Task: estimate the DFT-r2SCAN result for CaSc4O6 (C2/m).
Answer: net magnetization 0.00 μB/atom

Task: estimate the r2SCAN+rVV10 result for LiPF6 (No. 148).
Answer: net magnetization 0.00 μB/atom

Task: estimate the r2SCANh result for K3B5O8(OH)2 (C2).
Answer: net magnetization 0.00 μB/atom

Task: estimate the DFT-r2SCAN result for Y2PPo (No. 166).
Answer: net magnetization 0.00 μB/atom

Task: estimate the r2SCAN+rVV10 result for SnHg2SiAs4 (No. 82).
Answer: net magnetization 0.00 μB/atom

Q: What does r2SCAN+rVV10 give for Ca4TiN4 (P-1)?
A: The net magnetization is 0.00 μB/atom.

Task: estimate the DFT-r2SCAN result for AlNbTiC (No. 186).
Answer: net magnetization 0.00 μB/atom

Q: What does r2SCAN+rVV10 give for Be2MgTe3 (No. 44)?
A: The net magnetization is 0.00 μB/atom.

Task: estimate the DFT-PBEsol result for Sn3Au2Ba3 (No. 63).
Answer: net magnetization 0.00 μB/atom

Q: What does DFT-r2SCAN give for G-phase Ni16Sc6Ge7 (remark: the magnetic order is undecided)?
A: The net magnetization is 0.03 μB/atom.

Q: What does OFR2 give for TaMnCo4 (F-43m)?
A: The net magnetization is 1.35 μB/atom.

Task: estimate the optB86b-vdW result for Hf2ON (No. 166).
Answer: net magnetization 0.00 μB/atom

Q: What does r2SCAN+rVV10 give for Al4ZnAs4Se (No. 160)?
A: The net magnetization is 0.00 μB/atom.

Task: estimate the r2SCANh result for VMg2O3 (No. 164).
Answer: net magnetization 0.00 μB/atom

Q: What does DFT-r2SCAN give for SnCu2Se2S (No. 36)?
A: The net magnetization is 0.00 μB/atom.

Task: estimate the DFT (LDA) result for LiBi (P4/mmm).
Answer: net magnetization 0.00 μB/atom